Within transition-state theory on r²SCAN+rVV10, bis(ethylcyclopentadienyl)ruthenium adsorbed on a full inhibitor layer of (dimethylamino)trimethylsilane (bound by SiMe3(NMe2) + H* → SiC3H9* + C2H7N; 3.0 per nm²), less one molecule per cell, on monoclinic ZrO2(-111), hydroxylated (4.5 bridging OH per nm²) (1.33 nm² cell, gas at 10 Pa) (remark: not checked against measurements; with estimated vibrations) is found to have a lg θ_eq for molecular adsorption at 250 °C, with no reactions considered of -5.1.
an antiparallel bilayer of MoSe2 on WSe2 in AbA BaB stacking (sites lettered from the bottom, anions in capitals, strained to a common lattice) was studied in rev-vdW-DF2 (remark: not checked against measurements), where its E_v vs. top-surface vacuum level equals -5.316 eV and its E_CBM w.r.t. the vacuum above the top surface equals -4.103 eV.
O interstitial near the amorphous Al2O3/amorphous InGa3Zn2O8 interface (1.2 Å into the amorphous Al2O3 from interface 2, bonded to 1 Ga + 1 O + 1 Zn at charge +2, bonded to 2 Al + 1 Zn at charge -2, Fermi level at the VBM of amorphous InGa3Zn2O8, against O2 molecules) was studied in HISS (remark: one site in one model; its depth differs with its charge; not checked against measurements), where its defect formation energy in charge state +2 equals -1.33 eV and its defect formation energy in charge state +1 equals -0.45 eV.
Within r²SCAN with semicore states, an O atom (bonded to 3 In at 2.05 to 2.07 Å) in amorphous In-Ga-Zn oxide (In:Ga:Zn = 4:1:1) (defect-free, quenched sample 4) (remark: such values missed their lab check; a learned potential made the glass) is found to have a C_Q(¹⁷O) of 6.02 MHz.
Within LAK, the Cl_O substitution in the Ru(0001)/amorphous SiO2/Ru(0001) sandwich containing 1.1 extra O per nm² (2.1 Å from the electrode's outer plane at interface 1, at a site bonded to 1 Ru + 1 Si, 10.5×10¹³ per cm²) (remark: one site in one model; the defect moves or rebonds away from this site) is found to have a change in the electrode's Bader electron count caused by the defect of 0.07 and a Bader charge of the Cl atom of -0.53 e.
MoP4 (C2/c) (r2SCAN structure, axes a < c < b) was studied in PBEsol, where its ⟨v_F⟩ equals 3.62 ×10⁵ m/s.
gaseous NiCl2 (name: nickel dichloride) was studied in B2GP-PLYP-D3(BJ)//ωB97X-D3(BJ) (remark: not checked against measurements; an electronic state is unsure), where its EA_vert equals 3.35 eV.
the ZrN(100)-supported Pt_3 cluster (bare support) (unreacted with the surface) was studied in RPBE (remark: the same calculation in r2SCAN+rVV10 missed its lab check; the program warned about an electronic state), where its energy of the heaped or upright form less the flat-lying form equals 0.35 eV.